First-principles data

At the HSE06 level, B<sub>i</sub>[0] in Ag-Cu compound Ag<sub>7</sub>Cu<sub>2</sub> in C2/m, No. 12 (36-atom cell, Cu-rich growth conditions) (remark: doubtful: it includes the strain energy of another functional's geometry) shows an E<sub>form</sub> of 2.1 eV. According to PBEsol, V<sub>Ge</sub>[0] in Sr<sub>3</sub>Ga<sub>3</sub>Ge<sub>2</sub>TaO<sub>14</sub> in P321, No. 150 (relative to the pure elements, supercell of 46 atoms) has an E<sub>form</sub> of 10.4 eV. According to PBEsol, C<sub>i</sub>[0] in Ag-Cu-Al compound Ag<sub>2</sub>CuAl in P2/m, No. 10 (relative to the pure elements, supercell of 32 atoms) has an E<sub>form</sub> of 2.5 eV. At the PBEsol level, V<sub>O</sub>[0] (3-fold site) in lithium nickel copper oxide (Li<sub>2</sub>NiCuO<sub>4</sub>) in P2/m, No. 10 (relative to the pure elements, supercell of 32 atoms) shows an E<sub>form</sub> of 2.2 eV.